Computed values

| formula | space group | system | functional | remark | result |
|---|---|---|---|---|---|
| Sr2SmSbO6(0 1 0) surface | P21/c | O termination above O and SrO, from the bulk band edges | r²SCAN | 4f levels left out | electron affinity 1.8 eV |
| KSc2F7 | Cmmm | neutral Sc vacancy, Sc-rich | r²SCAN | - | formation energy 19.3 eV |